Computed values

Crystal & Symmetry & Case & Functional & Remark & Result \\
\hline
orthorhombic ZnNi$_{2}$O$_{4}$ & #74 & - & MACE-MPA-0 (machine-learned potential) & doubtful & cell volume per atom 10.2 Å3/atom \\
Zr$_{3}$SnS$_{8}$ & - & nanosheet & PBE & - & CBM depth below vacuum 6.53 eV \\
cubic NaMgNdHg & #216 & uniaxial [001] strain of -2% & PBE & not the ground state & D(E) averaged from about 0.2 eV below to about 0.2 eV above E$_{F}$ 4.734 states/eV per atom; Fermi-surface average of v$_{F}$ 0.639 10⁵ m/s; spin polarisation near the Fermi level 79.35 %; max. atomic spin moment m$_{s}$ 3.479 μB \\
tetragonal LuCoMnSi$_{2}$ & #119 & in the unit cell of PrCoMnSi$_{2}$ & PBEsol & - & mean nearest-neighbour (NN) spacing 2.431 Å; average nearest-neighbor distance at the 18-coordinate Lu site 3.116 Å \\